With DFT (PBEsol), we obtain for ScPtPd2 (space group P4/mmm, tetragonal) a density of states within about 0.2 eV of the Fermi level of 0.757 states/eV per atom, a mean Fermi velocity of 3.596 10⁵ m/s, a shear modulus (Hill average) of 82.92 GPa, a Young's modulus (Hill average) of 216.8 GPa, an elastic constant C11 of 262.4 GPa and an elastic constant C12 of 150.0 GPa.
With HSEsol, we obtain for Ti2MoSi2 (space group C2/m, monoclinic) a density of states within about 0.2 eV of the Fermi level of 0.496 states/eV per atom.